Relaxed structures from a DFT study of Ni on Al's site in InAl3As4 (P-43m)

They can include metastable forms and reference structures, such as a clean host or a free molecule. Learned potentials proposed many of the starting structures, and made any amorphous part.

A periodic cell (Al35As48In12Ni, atomic moments summing to 2.1 μB), relaxed in r2SCAN:
96
Lattice="5.7807 11.5614 5.7807 5.7807 5.7807 -11.5614 -5.7807 11.5614 -5.7807" pbc="T T T"
As 1.476 18.907 -15.785
Al 0.001 14.454 -14.451
Al 2.875 17.355 -14.452
As 4.27 13.061 -13.063
As 1.498 15.842 -13.06
As 4.27 18.853 -13.07
As 4.26 24.624 -13.073
In 0 11.568 -11.562
Al 2.887 14.454 -11.558
In -0.015 17.379 -11.586
Al 2.874 20.239 -11.579
In 5.786 5.817 -11.537
Al 2.907 8.68 -11.537
In 5.766 11.544 -11.531
As -1.507 15.845 -10.066
As 4.282 15.838 -10.06
As 1.51 18.85 -10.057
As 4.276 21.614 -10.067
As 4.334 9.987 -9.984
As 1.515 13.059 -10.046
As 7.289 13.065 -10.05
As 7.287 24.625 -10.048
Al 2.901 5.789 -8.671
Ni 5.784 8.646 -8.662
Al 0.001 8.673 -8.671
Al 2.909 11.538 -8.671
Al 8.657 11.538 -8.671
Al 0.002 14.458 -8.671
Al 5.783 14.452 -8.67
Al 2.891 17.337 -8.675
Al 8.674 17.338 -8.666
Al 0.004 20.232 -8.674
Al 5.783 20.233 -8.67
Al 2.892 23.109 -8.673
Al 8.672 23.112 -8.669
As 4.294 7.345 -7.34
As 7.234 9.997 -7.349
As 1.498 10.061 -7.282
As -1.519 13.073 -7.291
As 4.272 13.069 -7.294
As 1.508 15.838 -7.279
As 7.284 15.84 -7.282
As 4.266 18.855 -7.294
As 10.049 18.858 -7.285
As 1.501 21.616 -7.281
As 7.289 21.616 -7.274
As 4.269 24.631 -7.297
Al -2.894 8.668 -5.774
Al 2.898 8.677 -5.789
In 5.792 11.545 -5.81
In -0.001 11.574 -5.779
Al 2.896 14.449 -5.777
Al -2.899 14.459 -5.768
Al 8.673 14.455 -5.781
In 0.003 17.355 -5.78
In 5.781 17.352 -5.786
Al 2.889 20.234 -5.777
As 1.508 7.287 -4.279
As -1.509 10.064 -4.278
As 4.286 10.057 -4.283
As 1.513 13.07 -4.269
As 7.296 13.057 -4.281
As -1.495 15.841 -4.279
As 4.281 15.843 -4.28
As 10.062 15.842 -4.278
As 1.511 18.854 -4.262
As 7.288 18.85 -4.272
As 4.278 21.62 -4.277
Al 0 2.891 -2.887
Al 2.887 5.78 -2.886
Al 0 8.675 -2.886
Al 2.899 11.557 -2.894
Al 5.786 14.449 -2.901
Al 0.001 14.451 -2.889
Al 2.889 17.334 -2.886
Al -0.006 20.235 -2.884
Al 2.886 23.116 -2.89
As 1.496 4.279 -1.497
As 4.271 7.293 -1.511
As 1.508 10.061 -1.503
As 4.274 13.077 -1.512
As 1.502 15.835 -1.501
As 7.288 15.839 -1.507
As 4.266 18.857 -1.513
As 1.498 21.624 -1.489
Al 2.888 8.668 0.002
In 0 11.57 0.001
In 5.78 11.568 -0.002
Al 8.67 14.449 -0.001
Al 2.892 14.453 0.002
In -0.003 17.346 -0.002
In 5.777 17.348 -0.006
As 4.276 10.058 1.502
As 1.513 13.068 1.512
As 7.287 13.07 1.511
As 4.282 15.837 1.501

A periodic cell (Al35As48In12Ni, charge +2, atomic moments summing to 0.8 μB), relaxed in r2SCAN:
96
Lattice="5.7807 11.5614 5.7807 5.7807 5.7807 -11.5614 -5.7807 11.5614 -5.7807" pbc="T T T"
As 1.484 18.949 -15.748
Al 2.885 11.562 -14.441
Al -0.006 14.461 -14.448
Al 2.894 17.367 -14.415
As 1.493 15.846 -13.056
As 4.261 24.619 -13.059
As 4.278 13.056 -13.049
Al 2.878 8.679 -11.554
In -0.018 11.589 -11.564
Al 2.894 14.463 -11.555
In -0.008 17.403 -11.596
Al 2.904 20.214 -11.563
In 5.764 5.852 -11.519
In 5.781 11.551 -11.528
As 1.509 13.07 -10.051
As 4.29 15.843 -10.062
As -1.517 15.859 -10.077
As 1.505 18.848 -10.054
As 4.278 21.624 -10.064
As 4.335 9.945 -9.954
As 7.289 13.066 -10.046
As 7.292 24.645 -10.039
Ni 5.785 8.649 -8.665
Al -2.905 11.58 -8.667
Al 2.891 11.559 -8.665
Al 0.003 14.483 -8.672
Al 5.786 14.463 -8.672
Al 2.903 17.343 -8.675
Al 8.667 17.349 -8.665
Al 0.012 20.24 -8.669
Al 5.781 20.239 -8.667
Al 2.89 23.116 -8.676
As 4.304 7.379 -7.36
As 7.248 9.936 -7.372
As 1.488 10.064 -7.297
As -1.519 13.082 -7.283
As 4.283 13.068 -7.297
As 1.513 15.847 -7.284
As 7.282 15.85 -7.278
As 4.257 18.873 -7.293
As 10.054 18.872 -7.282
As 1.501 21.626 -7.282
As 7.277 21.634 -7.27
As 4.256 24.649 -7.297
Al -2.9 8.691 -5.763
Al 2.88 8.716 -5.787
In 5.774 11.532 -5.83
In 0 11.594 -5.776
Al -2.88 14.503 -5.779
Al 2.894 14.459 -5.781
Al 8.662 14.456 -5.789
In 0.022 17.376 -5.78
In 5.761 17.361 -5.8
Al 2.882 20.252 -5.772
As 1.504 7.287 -4.297
As -1.507 10.081 -4.276
As 4.291 10.054 -4.281
As 7.289 13.041 -4.302
As 1.525 13.07 -4.277
As -1.473 15.839 -4.272
As 4.277 15.85 -4.286
As 10.057 15.851 -4.278
As 1.51 18.868 -4.252
As 7.261 18.873 -4.275
As 4.263 21.645 -4.275
Al 0 2.907 -2.898
Al 2.894 5.807 -2.897
Al 0.006 8.688 -2.884
Al 2.902 11.569 -2.89
Al 0.03 14.458 -2.882
Al 5.775 14.453 -2.919
Al -2.887 17.328 -2.915
Al 2.888 17.345 -2.884
Al 8.658 17.37 -2.925
Al 5.745 20.249 -2.888
Al -0.013 20.251 -2.875
As 1.493 4.291 -1.498
As 4.28 7.293 -1.509
As 1.522 10.054 -1.503
As -1.476 13.075 -1.502
As 4.279 13.08 -1.511
As 1.514 15.847 -1.494
As 7.28 15.856 -1.52
As 4.252 18.866 -1.501
As 1.491 21.656 -1.466
Al 2.906 8.676 -0.001
In 0.028 11.567 0.01
In 5.778 11.572 -0.004
Al 2.896 14.459 0.002
Al 8.656 14.466 -0.012
In 0.01 17.357 0.008
In 5.756 17.352 -0.009
As 4.274 10.067 1.516
As 1.517 13.082 1.517
As 7.278 13.08 1.507
As 4.27 15.846 1.51

A periodic cell (Al17As24In6Ni, charge +2, net moment 1 μB), relaxed in HSE06 with forces of up to 0.15 eV/Å left:
48
Lattice="-5.7807 -5.7807 5.7807 -5.7807 5.7807 5.7807 -5.7807 0 -11.5614" pbc="T T T"
As -7.317 -1.486 -10.021
As -7.335 1.649 -7.38
As -10.065 -1.491 -7.267
As -10.121 4.344 -7.208
In -5.709 0.09 -5.856
Al -8.636 -2.835 -5.788
Al -8.725 2.955 -5.752
In -11.646 -5.689 -5.692
In -11.564 -0.064 -5.714
As -7.244 -1.439 -4.338
As -10.086 1.506 -4.276
As -10.043 -4.116 -4.14
As -13.108 -1.619 -4.12
Al -8.638 0.03 -2.96
Ni -11.576 -2.885 -2.867
Al -2.898 -0.002 -2.882
Al -11.571 2.914 -2.882
Al -5.793 2.894 -2.874
Al -14.498 0.026 -2.807
As -10.027 -1.617 -1.634
As -7.222 -4.263 -1.513
As -4.276 -1.512 -1.51
As -13.057 1.51 -1.488
As -7.31 1.503 -1.509
As -10.041 4.291 -1.524
In -11.579 -0.067 -0.056
Al -8.62 -2.941 -0.001
In -5.802 -0.01 -0.016
Al -8.67 2.897 0.004
As -10.049 -4.238 1.515
As -13.078 -1.487 1.512
As -7.299 -1.504 1.498
As -10.045 1.454 1.46
As -4.357 1.518 1.526
As -7.297 4.271 1.53
Al -11.534 2.9 2.836
Al -5.79 -2.886 2.889
Al -14.415 0.031 2.938
Al -8.681 -0.023 2.899
Al -2.948 0.029 2.856
Al -5.829 2.898 2.962
As -7.311 -4.235 4.288
As -10.063 -1.507 4.297
As -7.318 1.455 4.341
Al -8.737 -2.932 5.803
In -11.555 -0.01 5.809
Al -8.691 2.894 5.801
As -10.054 1.501 7.312

A periodic cell (Al17As24In6Ni, charge -1, net moment 2 μB), relaxed in HSE06 with forces of up to 0.12 eV/Å left:
48
Lattice="-5.7807 -5.7807 5.7807 -5.7807 5.7807 5.7807 -5.7807 0 -11.5614" pbc="T T T"
As -7.287 -1.47 -10.04
Al -8.689 0.023 -8.629
As -10.069 -1.508 -7.269
As -7.332 1.563 -7.286
As -10.07 4.283 -7.271
Al -8.641 -2.905 -5.799
In -5.814 0.046 -5.819
Al -8.699 2.877 -5.761
In -11.528 -5.738 -5.747
In -11.601 -0.052 -5.727
As -10.003 -4.229 -4.28
As -7.275 -1.494 -4.292
As -10.077 1.494 -4.265
As -13.042 -1.571 -4.193
Ni -11.563 -3.015 -2.904
Al -14.437 -0.022 -2.897
Al -8.693 -0.027 -2.881
Al -2.89 0.012 -2.889
Al -11.563 2.896 -2.892
Al -5.78 2.881 -2.905
As -10.092 -1.58 -1.587
As -7.278 -4.269 -1.51
As -4.273 -1.505 -1.506
As -13.047 1.495 -1.517
As -7.297 1.505 -1.512
As -10.057 4.307 -1.519
In -11.523 -0.054 -0.056
Al -8.684 -2.86 -0.032
In -5.787 0.004 0
Al -8.683 2.903 -0.011
As -10.045 -4.272 1.487
As -13.054 -1.508 1.491
As -7.289 -1.504 1.509
As -10.062 1.495 1.483
As -4.288 1.51 1.509
As -7.288 4.277 1.507
Al -5.788 -2.893 2.905
Al -14.433 0.018 2.852
Al -8.675 0.011 2.892
Al -11.559 2.893 2.872
Al -5.787 2.89 2.909
As -7.299 -4.269 4.298
As -10.06 -1.508 4.272
As -7.286 1.496 4.3
Al -8.664 -2.858 5.815
In -11.556 0.006 5.778
Al -8.664 2.904 5.798
As -10.053 1.507 7.298

A periodic cell (Al17As24In6Ni, charge -2, net moment 1 μB), relaxed in HSE06 with forces of up to 0.14 eV/Å left:
48
Lattice="-5.7807 -5.7807 5.7807 -5.7807 5.7807 5.7807 -5.7807 0 -11.5614" pbc="T T T"
As -7.277 -1.47 -10.043
Al -8.648 0.043 -8.606
As -10.035 -1.51 -7.262
As -7.262 1.588 -7.322
As -10.05 4.271 -7.279
Al -8.661 -2.955 -5.766
In -5.85 0.043 -5.816
Al -8.677 2.824 -5.785
In -11.488 -5.739 -5.741
In -11.603 -0.062 -5.735
As -7.285 -1.509 -4.273
As -10.073 1.474 -4.251
As -10.078 -4.193 -4.232
As -13.047 -1.587 -4.241
Ni -11.56 -2.888 -2.888
Al -5.791 -2.886 -2.885
Al -2.889 0.019 -2.885
Al -11.561 2.886 -2.886
Al -8.701 -0.048 -2.84
As -7.297 -4.268 -1.493
As -10.07 -1.589 -1.533
As -4.27 -1.5 -1.496
As -13.048 1.474 -1.52
As -7.291 1.515 -1.508
As -10.062 4.31 -1.511
Al -8.677 -2.837 0.006
In -11.512 -0.061 -0.042
In -5.784 0.015 0.009
Al -8.688 2.908 -0.01
As -10.056 -4.28 1.492
As -13.083 -1.508 1.487
As -7.267 -1.493 1.539
As -10.069 1.514 1.501
As -4.264 1.512 1.504
As -7.287 4.284 1.505
Al -14.471 0.043 2.832
Al -11.576 -2.886 2.862
Al -5.767 -2.884 2.926
Al -8.671 0.029 2.896
Al -5.769 2.898 2.895
As -7.283 -4.279 4.298
As -10.073 -1.498 4.251
As -7.27 1.513 4.288
Al -8.663 -2.838 5.786
In -11.553 0.015 5.777
Al -8.651 2.906 5.801
As -10.05 1.515 7.299
Al -8.636 -0.048 8.627

A periodic cell (Al17As24In6Ni, charge -3), relaxed in HSE06:
48
Lattice="-5.7807 -5.7807 5.7807 -5.7807 5.7807 5.7807 -5.7807 0 -11.5614" pbc="T T T"
As -7.269 -1.485 -10.036
Al -8.628 0.019 -8.565
As -7.19 1.59 -7.385
As -10.02 4.251 -7.289
As -10.043 -1.535 -7.237
In -5.881 0.02 -5.822
Al -8.626 2.781 -5.825
Al -8.701 -2.999 -5.714
In -11.613 -0.075 -5.706
As -7.304 -1.528 -4.251
As -10.051 1.473 -4.259
As -10.135 -4.192 -4.156
As -12.977 -1.618 -4.165
Ni -11.553 -2.902 -2.884
Al -5.804 -2.895 -2.872
Al -14.389 -0.055 -2.947
Al -2.884 0.02 -2.879
Al -11.553 2.86 -2.879
Al -8.716 -0.055 -2.813
As -10.126 -1.621 -1.597
As -7.31 -4.288 -1.494
As -4.271 -1.504 -1.492
As -13.054 1.473 -1.499
As -7.276 1.518 -1.499
As -10.056 4.295 -1.503
In -11.489 -0.075 -0.058
Al -8.713 -2.824 -0.03
In -5.778 0.013 0.026
Al -8.683 2.902 0.002
In -17.224 0.019 0.059
As -10.054 -4.297 1.479
As -13.062 -1.534 1.474
As -7.277 -1.509 1.538
As -10.07 1.514 1.518
As -4.238 1.494 1.518
As -7.276 4.278 1.514
Al -14.478 0.017 2.804
Al -11.553 -2.892 2.861
Al -5.774 -2.893 2.941
Al -8.664 0.027 2.903
Al -5.745 2.886 2.896
As -7.272 -4.298 4.323
As -10.048 -1.512 4.269
As -7.258 1.515 4.287
Al -8.611 -2.826 5.836
In -11.548 0.012 5.775
Al -8.644 2.902 5.804
As -10.051 1.516 7.302

A periodic cell (Al17As24In6Ni, charge +3), relaxed in HSE06:
48
Lattice="-5.7807 -5.7807 5.7807 -5.7807 5.7807 5.7807 -5.7807 0 -11.5614" pbc="T T T"
As -7.311 1.646 -7.422
In -5.712 0.08 -5.861
Al -8.641 -2.828 -5.793
Al -8.705 2.953 -5.767
In -11.632 -5.699 -5.707
In -11.56 -0.059 -5.73
As -7.25 -1.447 -4.336
As -10.07 1.497 -4.288
As -10.048 -4.12 -4.119
As -13.083 -1.662 -4.113
Al -8.635 0.023 -2.961
Ni -11.568 -2.894 -2.879
Al -2.891 -0.014 -2.894
Al -11.564 2.897 -2.892
Al -5.783 2.888 -2.884
Al -14.486 0.018 -2.82
As -10.036 -1.668 -1.668
As -7.234 -4.254 -1.526
As -4.266 -1.522 -1.521
As -13.06 1.504 -1.492
As -7.298 1.505 -1.512
As -10.044 4.271 -1.519
As -15.879 -1.447 -1.443
In -11.568 -0.061 -0.058
Al -8.621 -2.953 0.019
In -5.789 -0.033 -0.034
Al -8.663 2.882 0.007
As -10.054 -4.261 1.513
As -13.063 -1.498 1.499
As -7.288 -1.506 1.497
As -1.521 -1.504 1.52
As -10.039 1.445 1.454
As -4.331 1.529 1.523
As -7.29 4.262 1.519
Al -2.931 -0.003 2.834
Al -11.533 2.891 2.819
Al -5.78 -2.897 2.88
Al -14.416 -0.004 2.948
Al -8.671 -0.02 2.889
Al -5.816 2.894 2.96
As -7.295 -4.259 4.269
As -10.053 -1.506 4.277
As -4.286 -1.501 4.286
As -7.304 1.446 4.326
Al -8.72 -2.945 5.764
In -11.55 -0.031 5.806
Al -8.68 2.878 5.778
As -10.046 1.497 7.292

A periodic cell (Al17As24In6Ni, charge +1), relaxed in HSE06:
48
Lattice="-5.7807 -5.7807 5.7807 -5.7807 5.7807 5.7807 -5.7807 0 -11.5614" pbc="T T T"
As -7.319 -1.464 -10.012
As -7.383 1.687 -7.381
As -10.069 -1.494 -7.25
As -10.148 4.36 -7.185
In -5.739 0.141 -5.903
Al -8.602 -2.842 -5.795
In -11.593 -0.106 -5.663
Al -8.755 2.944 -5.744
In -11.618 -5.64 -5.644
As -7.214 -1.419 -4.359
As -10.096 1.496 -4.264
As -9.971 -4.102 -4.151
As -13.115 -1.638 -4.07
Al -8.643 0.004 -2.957
Ni -11.573 -2.976 -2.894
Al -2.897 0.008 -2.88
Al -11.572 2.917 -2.882
Al -5.786 2.892 -2.887
Al -14.506 0.011 -2.806
As -10.037 -1.652 -1.687
As -7.209 -4.261 -1.514
As -4.275 -1.508 -1.505
As -13.046 1.499 -1.498
As -7.312 1.504 -1.521
As -10.041 4.311 -1.53
In -11.547 -0.108 -0.102
Al -8.633 -2.926 -0.033
In -5.811 -0.006 -0.014
Al -8.679 2.9 -0.005
As -10.058 1.445 1.443
As -10.043 -4.242 1.498
As -13.069 -1.493 1.493
As -7.308 -1.508 1.496
As -4.369 1.518 1.533
As -7.3 4.274 1.527
Al -11.526 2.906 2.827
Al -5.799 -2.882 2.906
Al -14.389 0.034 2.915
Al -8.682 -0.009 2.899
Al -2.964 0.041 2.889
Al -5.835 2.903 2.973
As -7.319 -4.236 4.308
As -10.056 -1.512 4.298
As -7.305 1.445 4.359
Al -8.73 -2.917 5.836
In -11.546 -0.006 5.81
Al -8.681 2.9 5.81
As -10.056 1.51 7.322

A periodic cell (Al17As24In6Ni, charge +1), relaxed in HSE06:
48
Lattice="-5.7807 -5.7807 5.7807 -5.7807 5.7807 5.7807 -5.7807 0 -11.5614" pbc="T T T"
As -7.317 -1.454 -10.011
As -10.081 -1.493 -7.258
As -7.421 1.635 -7.294
As -10.134 4.344 -7.201
In -5.731 0.117 -5.863
Al -8.59 -2.834 -5.828
In -11.626 -5.665 -5.685
In -11.592 -0.083 -5.686
Al -8.767 2.951 -5.712
As -7.227 -1.433 -4.344
As -10.107 1.495 -4.254
As -9.936 -4.151 -4.243
As -13.099 -1.615 -4.117
Ni -11.573 -3.052 -2.89
Al -8.661 -0.003 -2.94
Al -2.898 0.007 -2.88
Al -11.572 2.923 -2.882
Al -5.787 2.888 -2.883
Al -14.483 0.002 -2.822
As -10.048 -1.622 -1.639
As -7.218 -4.254 -1.507
As -4.276 -1.501 -1.5
As -13.035 1.498 -1.508
As -7.314 1.499 -1.521
As -10.044 4.32 -1.532
In -11.549 -0.084 -0.079
Al -8.639 -2.902 -0.028
In -5.811 0 -0.011
Al -8.675 2.907 -0.01
As -10.049 1.459 1.448
As -10.037 -4.235 1.502
As -13.059 -1.491 1.501
As -7.299 -1.501 1.501
As -4.36 1.524 1.524
As -7.296 4.282 1.522
Al -11.524 2.904 2.837
Al -5.8 -2.887 2.902
Al -14.387 0.037 2.91
Al -8.681 -0.008 2.9
Al -2.97 0.043 2.894
Al -5.837 2.9 2.962
As -7.325 -4.232 4.303
As -10.065 -1.506 4.293
As -7.313 1.459 4.356
Al -8.724 -2.894 5.83
In -11.547 0.001 5.807
Al -8.685 2.905 5.816
As -10.054 1.503 7.325

A periodic cell (Al17As24In6Ni, charge +1, net moment 4 μB), relaxed in HSE06 with forces of up to 0.11 eV/Å left:
48
Lattice="-5.7807 -5.7807 5.7807 -5.7807 5.7807 5.7807 -5.7807 0 -11.5614" pbc="T T T"
As -7.285 -1.504 -10.054
Al -8.666 -0.01 -8.672
As -10.056 -1.5 -7.279
As -7.272 1.571 -7.339
In -11.564 -5.763 -5.754
Al -8.674 -2.896 -5.773
In -5.769 0.012 -5.809
Al -8.674 2.891 -5.783
In -11.562 -0.034 -5.749
As -7.282 -1.482 -4.292
As -10.056 1.507 -4.276
As -10.084 -4.199 -4.209
As -13.043 -1.551 -4.214
Ni -11.569 -2.893 -2.883
Al -14.449 -0.01 -2.889
Al -8.677 -0.009 -2.895
Al -2.89 -0.01 -2.892
Al -11.565 2.886 -2.891
Al -5.787 2.889 -2.888
As -10.081 -1.555 -1.566
As -7.288 -4.265 -1.514
As -15.847 -1.484 -1.493
As -4.268 -1.511 -1.503
As -13.072 1.508 -1.504
As -7.291 1.507 -1.503
As -10.054 4.273 -1.513
Al -8.679 -2.881 -0.019
In -11.561 -0.035 -0.036
In -5.786 -0.011 -0.003
Al -8.68 2.886 -0.002
As -10.054 -4.259 1.502
As -13.068 -1.496 1.501
As -7.29 -1.51 1.499
As -10.059 1.486 1.49
As -4.274 1.514 1.515
As -7.29 4.272 1.502
Al -5.779 -2.891 2.888
Al -14.461 -0.003 2.886
Al -8.674 -0.017 2.89
Al -11.555 2.887 2.876
Al -5.795 2.884 2.903
As -7.292 -4.26 4.278
As -10.052 -1.514 4.28
As -7.291 1.486 4.291
Al -8.662 -2.881 5.802
In -11.557 -0.009 5.775
Al -8.666 2.883 5.789
As -10.056 1.505 7.287

A periodic cell (Al17As24In6Ni, charge +1, net moment 2 μB), relaxed in HSE06:
48
Lattice="-5.7807 -5.7807 5.7807 -5.7807 5.7807 5.7807 -5.7807 0 -11.5614" pbc="T T T"
As -7.32 1.616 -7.381
As -10.046 -1.501 -7.282
Al -8.651 -2.882 -5.797
In -5.736 0.063 -5.849
Al -8.705 2.923 -5.777
In -11.543 -0.076 -5.723
As -7.273 -1.457 -4.328
As -10.067 1.493 -4.277
As -10.058 -4.219 -4.249
As -13.089 -1.618 -4.159
Ni -11.5 -2.892 -2.865
Al -5.773 -2.873 -2.922
Al -8.648 0.017 -2.914
Al -2.894 -0.009 -2.899
Al -11.565 2.9 -2.894
Al -5.78 2.89 -2.89
Al -14.475 -0.005 -2.842
As -7.262 -4.27 -1.52
As -10.036 -1.52 -1.53
As -4.268 -1.516 -1.509
As -13.053 1.497 -1.508
As -7.29 1.511 -1.51
As -10.046 4.284 -1.525
Al -8.64 -2.905 -0.005
In -11.575 -0.021 -0.01
In -5.798 -0.02 -0.023
In -0.042 0.036 0.028
Al -8.673 2.89 0.002
As -10.049 -4.258 1.495
As -13.07 -1.504 1.503
As -7.282 -1.51 1.504
As -1.519 -1.499 1.509
As -10.05 1.483 1.497
As -4.327 1.489 1.495
As -7.282 4.264 1.513
Al -5.781 -2.896 2.889
Al -14.442 0.02 2.889
Al -8.672 -0.022 2.894
Al -2.915 0.017 2.854
Al -5.798 2.873 2.921
As -7.301 -4.266 4.273
As -10.051 -1.515 4.29
As -7.288 1.448 4.324
As -4.32 4.298 4.309
Al -8.701 -2.932 5.794
In -11.559 -0.006 5.782
Al -8.676 2.877 5.789
As -10.051 1.488 7.297

A periodic cell (Al17As24In6Ni, net moment 1 μB), relaxed in HSE06:
48
Lattice="-5.7807 -5.7807 5.7807 -5.7807 5.7807 5.7807 -5.7807 0 -11.5614" pbc="T T T"
As -7.278 -1.449 -10.036
As -10.041 -1.488 -7.287
As -7.382 1.626 -7.251
As -10.099 4.3 -7.241
Al -8.594 -2.876 -5.849
In -5.765 0.09 -5.826
In -11.556 -5.692 -5.738
In -11.577 -0.086 -5.718
Al -8.749 2.926 -5.702
As -9.975 -4.159 -4.306
As -7.254 -1.471 -4.321
As -13.049 -1.638 -4.196
As -10.095 1.475 -4.244
Ni -11.555 -3.075 -2.885
Al -14.429 -0.053 -2.865
Al -8.695 -0.054 -2.894
Al -2.887 0.004 -2.886
Al -11.561 2.913 -2.886
Al -5.797 2.888 -2.886
As -10.083 -1.631 -1.563
As -7.252 -4.251 -1.49
As -4.267 -1.505 -1.498
As -13.018 1.474 -1.525
As -7.315 1.486 -1.52
As -10.052 4.329 -1.526
Al -8.654 -2.871 0.004
In -11.524 -0.077 -0.049
In -5.795 0.001 -0.01
Al -8.679 2.905 -0.017
As -10.044 -4.255 1.512
As -13.069 -1.482 1.517
As -7.271 -1.498 1.516
As -10.058 1.485 1.47
As -4.316 1.523 1.494
As -7.287 4.276 1.506
Al -5.761 -2.893 2.893
Al -8.671 0.007 2.894
Al -14.427 0.069 2.882
Al -2.915 0.062 2.888
Al -11.54 2.899 2.866
Al -5.806 2.887 2.924
As -7.29 -4.257 4.277
As -10.063 -1.501 4.277
As -7.284 1.471 4.332
Al -8.687 -2.886 5.785
In -11.546 0.007 5.791
Al -8.659 2.905 5.81
As -10.022 1.482 7.31

A periodic cell (Al17As24In6Ni, charge +2, net moment 1 μB), relaxed in DD-RSH-CAM:
48
Lattice="-5.7807 -5.7807 5.7807 -5.7807 5.7807 5.7807 -5.7807 0 -11.5614" pbc="T T T"
In -5.838 0.058 -11.488
As -7.316 -1.485 -10.023
As -7.379 1.564 -7.319
As -10.069 -1.517 -7.247
As -10.108 4.31 -7.224
Al -8.641 -2.887 -5.774
In -5.734 0.061 -5.845
Al -8.73 2.896 -5.756
In -11.577 -0.06 -5.727
As -7.249 -1.464 -4.327
As -10.093 1.495 -4.252
As -10.018 -4.194 -4.208
Al -8.607 0.03 -2.933
Al -2.899 -0.008 -2.884
Al -11.58 2.898 -2.882
Ni -11.573 -2.76 -2.836
As -7.25 -4.269 -1.518
As -9.879 -1.487 -1.468
As -4.277 -1.51 -1.511
As -13.065 1.5 -1.508
As -7.273 1.539 -1.511
As -10.052 4.289 -1.531
Al -8.582 -2.928 0.046
In -11.57 -0.048 -0.04
In -5.793 -0.01 -0.012
Al -8.674 2.902 -0.011
As -10.045 -4.252 1.503
As -13.076 -1.505 1.486
As -7.263 -1.485 1.535
As -10.041 1.49 1.482
As -4.33 1.515 1.53
As -7.3 4.273 1.523
Al -11.562 -2.877 2.869
Al -5.796 -2.888 2.927
Al -14.429 0 2.888
Al -8.675 -0.01 2.901
Al -2.948 -0.007 2.9
Al -11.55 2.901 2.856
Al -5.816 2.898 2.942
As -7.318 -4.251 4.297
As -10.088 -1.488 4.261
As -7.314 1.489 4.325
Al -8.764 -2.916 5.761
In -11.564 -0.015 5.801
Al -8.69 2.897 5.806
As -7.441 -1.523 7.296
As -10.085 1.531 7.31
Al -8.74 0.012 8.714

A periodic cell (Al17As24In6Ni, charge +1), relaxed in DD-RSH-CAM:
48
Lattice="-5.7807 -5.7807 5.7807 -5.7807 5.7807 5.7807 -5.7807 0 -11.5614" pbc="T T T"
As -10.065 -1.523 -7.266
As -7.37 1.549 -7.323
Al -8.625 -2.885 -5.803
In -5.745 0.05 -5.84
Al -8.718 2.896 -5.769
In -11.567 -0.062 -5.733
As -9.973 -4.284 -4.301
As -7.26 -1.47 -4.317
As -10.084 1.492 -4.27
Ni -11.5 -2.881 -2.874
Al -8.622 0.041 -2.924
Al -2.894 -0.007 -2.892
Al -11.564 2.899 -2.895
As -7.259 -4.279 -1.517
As -9.932 -1.461 -1.478
As -4.273 -1.518 -1.515
As -13.052 1.497 -1.525
As -7.268 1.524 -1.514
As -10.047 4.285 -1.532
Al -8.615 -2.91 0.013
In -11.581 -0.026 -0.023
In -5.793 -0.014 -0.016
In -0.059 0.028 0.03
Al -8.672 2.896 -0.015
As -10.041 -4.266 1.492
As -13.059 -1.527 1.49
As -7.273 -1.506 1.518
As -1.53 -1.5 1.526
As -10.039 1.489 1.488
As -4.32 1.496 1.511
As -7.295 4.264 1.513
Al -11.545 -2.894 2.878
Al -5.791 -2.897 2.906
Al -14.412 -0.009 2.883
Al -8.672 -0.017 2.897
Al -2.939 -0.003 2.885
Al -11.552 2.895 2.863
Al -5.806 2.881 2.917
As -7.315 -4.257 4.286
As -10.065 -1.508 4.271
As -7.301 1.473 4.314
As -4.311 4.293 4.305
Al -8.725 -2.907 5.788
In -11.563 -0.012 5.785
Al -8.682 2.887 5.795
As -7.375 -1.55 7.341
As -10.075 1.51 7.295
Al -8.716 0.014 8.696

A periodic cell (Al17As24In6Ni, net moment 3 μB), relaxed in DD-RSH-CAM:
48
Lattice="-5.7807 -5.7807 5.7807 -5.7807 5.7807 5.7807 -5.7807 0 -11.5614" pbc="T T T"
As -7.283 -1.493 -10.056
As -10.056 -1.534 -7.272
As -7.372 1.48 -7.263
In -11.535 -5.756 -5.756
Al -8.654 -2.924 -5.776
In -11.534 -0.032 -5.755
In -5.739 0.012 -5.804
Al -8.704 2.898 -5.765
As -10.031 -4.261 -4.263
As -7.286 -1.486 -4.291
As -10.065 1.497 -4.251
Ni -11.563 -2.893 -2.888
Al -5.779 -2.88 -2.898
Al -8.659 0.004 -2.866
Al -2.886 0.001 -2.89
Al -11.574 2.894 -2.886
Al -5.783 2.886 -2.91
As -7.279 -4.273 -1.51
As -10.025 -1.519 -1.525
As -4.267 -1.51 -1.507
As -13.047 1.495 -1.502
As -7.274 1.52 -1.506
As -10.038 4.28 -1.53
Al -8.655 -2.864 -0.013
In -11.518 -0.025 -0.025
In -5.788 -0.012 -0.01
Al -8.669 2.896 -0.001
As -10.036 -4.264 1.494
As -13.051 -1.51 1.486
As -7.285 -1.5 1.516
As -10.057 1.513 1.505
As -4.297 1.494 1.503
As -7.282 4.275 1.509
Al -5.803 -2.891 2.901
Al -14.432 0.011 2.855
Al -8.676 0.003 2.889
Al -2.923 -0.021 2.881
Al -5.789 2.88 2.898
As -7.29 -4.282 4.288
As -10.066 -1.507 4.26
As -7.289 1.486 4.301
As -4.298 4.274 4.28
Al -8.707 -2.908 5.765
In -11.558 0.003 5.775
Al -8.668 2.895 5.796
As -7.38 -1.488 7.271
As -10.071 1.519 7.295
Al -8.702 0.022 8.695
